Simulation summary

Pd5Na (space group P6/mmm) by DFT (r2SCAN) -> volume 17.6 Å³ per atom
AuCu15B16S32 (space group P-4) by r2SCANh -> volume 14.2 Å³ per atom
Ga2Sc2MgO7 (space group P63mc) by DFT (r2SCAN) -> volume 11.1 Å³ per atom
NbTa2Sb5O16 (space group P-1) by DFT (r2SCAN) -> volume 13.5 Å³ per atom
Ga4InSb5 (space group R3m) by r2SCAN+rVV10 -> volume 29.7 Å³ per atom
Pd4PtBi3Sb (space group P63/mmc) by r2SCAN+rVV10 -> volume 21.1 Å³ per atom
Cr2Ge3O12 (space group P21/c) by r2SCAN+rVV10 -> volume 9.7 Å³ per atom
Ti16IrPt15Ge16 (space group I-43m) by DFT (r2SCAN) -> volume 17.5 Å³ per atom